Calculated properties

We ran PBEsol on HSE06 geometries on a nearest-neighbor $\mathrm{Nb_{Hf}}$–$\mathrm{La_{Hf}}$ pair in m-HfO$_2$ (charge +2, spin 1, about C1 symmetry, nucleus: Hf with 7 O at 2.00 to 2.42 Å, 7.44 Å from the atom with the most spin) (remark: the isotropic part lacks core polarization) and found that its isotropic hyperfine coupling constant of ¹⁷⁷Hf is -8.35 MHz and its ¹⁷⁷Hf dipolar HFC A$_{dip}$ (A∥ = A$_{iso}$ + 2A_dip) is 0.62 MHz. We ran r2SCAN on HSE06 geometries on a nearest-neighbor $\mathrm{H_{i}}$–$\mathrm{Y_{Hf}}$ pair in HfZrO$_4$ (Pc) (polar orthorhombic phase, Hf and Zr in alternate (001) planes, charge -1, spin 1/2, about C1 symmetry, nucleus: Hf with 7 O at 2.06 to 2.20 Å, 3.38 Å from the atom with the most spin) (remark: hardly checked against measurements for such a metal; this charge is never the stable one; the isotropic part lacks core polarization) and found that its isotropic hyperfine coupling constant of ¹⁷⁷Hf is -10.1 MHz and its ¹⁷⁷Hf dipolar HFC A$_{dip}$ (A∥ = A$_{iso}$ + 2A_dip) is 1.37 MHz.